Simulation summary

compound, space group, functional, remark, alloy formation enthalpy from the P3m1 parent compounds ScCuSe2 and ScCuS2 [meV per atom]
Sc3Cu3Se4S2, Cm, DFT (LDA), doubtful: it includes the strain energy of another functional's geometry, 3.092